Simulation summary

PET-OMat-S (machine-learned potential) run on Hf₂Nb₇ (C2/m, #12) finished: elastic Debye temperature θ_D = 203.7 K